{"formula": "baddeleyite-type hafnium oxide", "case": "(Va_O–Ti_Hf) defect complex", "xc": "HSE", "pair binding energy ((Ti_Hf-Va_O) (q = +2) formed from Ti_Hf (q = 0) + Va_O (q = +2), > 0 is attractive) [eV]": 0.51, "pair binding energy ((Ti_Hf-Va_O) (q = +1) formed from Ti_Hf (q = 0) + Va_O (q = +1), > 0 is attractive) [eV]": 1.06, "pair binding energy ((Ti_Hf-Va_O) (q = 0) formed from Ti_Hf (q = -1) + Va_O (q = +1), > 0 is attractive) [eV]": 0.63, "pair binding energy ((Ti_Hf-Va_O) (q = -1) formed from Ti_Hf (q = -1) + Va_O (q = 0), > 0 is attractive) [eV]": 0.17, "pair binding energy ((Ti_Hf-Va_O) (q = -2) formed from Ti_Hf (q = -2) + Va_O (q = 0), > 0 is attractive) [eV]": 0.28}